First-principles data

N-on-O substitutional defect near the amorphous Al2O3/amorphous In3GaZn2O8 heterointerface, 6.9 Å into the amorphous In3GaZn2O8 from interface 1, at a site bonded to 1 Ga + 1 In + 2 Zn
functional: TASK
remark: one site in one model; a metastable level in HSE06; the glass itself may hold the carrier; includes a wider rearrangement of the stack; not converged with the cell's size; its depth differs with its charge; the same calculation in HSE06 missed its lab check
ε(+5/+4) − E_VBM, a-In3GaZn2O8: 0.83 eV
ε(+4/+3) − E_VBM, a-In3GaZn2O8: 0.12 eV

nitrogen substituting for oxygen together with added hydrogen near the amorphous HfO2/amorphous In3GaZn2O8 interface, 0.5 Å into the amorphous In3GaZn2O8 from interface 1
functional: TASK
remark: one site in one model; a metastable level in HSE06; the glass itself may hold the carrier; the passivant doesn't stay bonded at the defect; a nearby site is lower; a lower state of another sort isn't counted; includes a wider rearrangement of the stack; the same calculation in HSE06 missed its lab check
ε(+5/+4) − E_VBM, a-In3GaZn2O8: 0.06 eV
ε(+4/+3) − E_VBM, a-In3GaZn2O8: 1.53 eV